First-principles data

crystal  symmetry  case  functional  remark  electrical resistivity in the T → 0 limit [μΩ·cm]  ratio of residual resistivity ρ_0 to defect content [μΩ cm per % of sites]
RuSi  Pm-3m  randomly placed Si atoms on Ru sites, 11.8 per 100 lattice sites, or 24% of the Ru sites, atoms at rest, averaged over directions  LDA + Kubo-Greenwood on PBEsol geometries  not checked against measurements; the true value may be far higher, owing to localization; the lattice partly rebuilt itself on relaxing; a cell changed shape, which a film might not allow; not fully relaxed  359  30
Mo3Al  Pm-3n  randomly placed Al atoms on Mo sites, 12.0 per 100 lattice sites, or 16% of the Mo sites, atoms at rest, averaged over directions  PBEsol + Kubo-Greenwood  not checked against measurements  148  12
ruthenium (Ru)  P6₃/mmc  C atoms dispersed at random in the lattice interstices, mean over directions with stationary atoms, 12.0 defects for every 100 sites of the host lattice  PBEsol + Kubo-Greenwood  not checked against measurements  40.4  3.4
titanium carbide (TiC)  Fm-3m  nitrogen atoms randomly occupying carbon lattice sites, 12.0 defects per 100 lattice sites, i.e. 24% of the C sublattice, static lattice, directionally averaged  LDA + Kubo-Greenwood on PBEsol geometries  not checked against measurements; the extrapolation to zero broadening is over 20% unsure; unreliable and perhaps mostly an artifact, as the method gives even the perfect crystal a sizable resistivity  14.7  1.2